shorted metal-ferroelectric-metal structure of Pca2_1 ZrO2(001) with N-terminated WN(0001) as top and bottom electrodes, 8 cation planes thick, NiAs-type WN strained to fit the film, abrupt single-domain model, polarization counted from cubic fluorite, at the interface that the polarization points away from
functional: r2SCAN+rVV10
remark: not checked against measurements; the electrode is strained by up to 6.8%; an electrode reconstructed
areal number density of film O to electrode W contacts: 7.5 per nm²
shortest distance from a film oxygen atom to an electrode tungsten atom: 2.00 angstrom
average O(film)–W(electrode) contact distance: 2.00 angstrom
areal number density of film Zr to electrode W contacts: 11.3 per nm²
shortest distance from a film zirconium atom to an electrode tungsten atom: 3.22 angstrom
average Zr(film)–W(electrode) contact distance: 3.69 angstrom